{"compound": "ZrS2/MoxW1−xSe2 (x = 0.75) heterobilayer", "method": "r²SCAN+rVV10", "interface binding energy [meV/Å^2]": 15.7, "interlayer separation [angstrom]": 3.41, "potential step due to the interface dipole [eV]": 0.103}
{"compound": "MoTeS/PtSe2 heterobilayer", "method": "r²SCAN+rVV10", "interface binding energy [meV/Å^2]": 16.4, "interlayer separation [angstrom]": 3.34, "potential step due to the interface dipole [eV]": 0.0686}
{"compound": "PbO/SnSe2 heterobilayer", "method": "r²SCAN+rVV10", "remark": "unreliable, as it has next to no gap", "interface binding energy [meV/Å^2]": 11.7, "interlayer separation [angstrom]": 3.61, "potential step due to the interface dipole [eV]": -0.514}
{"compound": "PbO on MoSi2N4", "method": "r²SCAN+rVV10", "interface binding energy [meV/Å^2]": 13.0, "interlayer separation [angstrom]": 3.63, "potential step due to the interface dipole [eV]": 0.138}
{"compound": "SnS2/MgAl2S4 heterobilayer", "method": "r²SCAN+rVV10", "interface binding energy [meV/Å^2]": 12.2, "interlayer separation [angstrom]": 3.49, "potential step due to the interface dipole [eV]": 0.0503}
{"compound": "YOI/HfNI heterobilayer", "method": "r²SCAN+rVV10", "interface binding energy [meV/Å^2]": 12.6, "interlayer separation [angstrom]": 3.88, "potential step due to the interface dipole [eV]": -0.00886}
{"compound": "ZrS3 on GaGeTe", "method": "r²SCAN+rVV10", "interface binding energy [meV/Å^2]": 14.9, "interlayer separation [angstrom]": 3.64, "potential step due to the interface dipole [eV]": 0.119}
{"compound": "MoS2 on SnS", "method": "r²SCAN+rVV10", "interface binding energy [meV/Å^2]": 19.6, "interlayer separation [angstrom]": 3.32, "potential step due to the interface dipole [eV]": 0.174}
{"compound": "WS2 on MoTeSe", "method": "r²SCAN+rVV10", "interface binding energy [meV/Å^2]": 17.6, "interlayer separation [angstrom]": 3.47, "potential step due to the interface dipole [eV]": -0.0134}
{"compound": "MoxW1−xS2 (x = 0.25)/HfSSe heterobilayer", "method": "r²SCAN+rVV10", "interface binding energy [meV/Å^2]": 15.9, "interlayer separation [angstrom]": 3.40, "potential step due to the interface dipole [eV]": -0.0281}
{"compound": "PtTeS on HfSSe", "method": "r²SCAN+rVV10", "interface binding energy [meV/Å^2]": 14.6, "interlayer separation [angstrom]": 3.32, "potential step due to the interface dipole [eV]": 0.106}
{"compound": "PdSe2/PtSSe heterobilayer", "method": "r²SCAN+rVV10", "interface binding energy [meV/Å^2]": 15.5, "interlayer separation [angstrom]": 3.28, "potential step due to the interface dipole [eV]": -0.00662}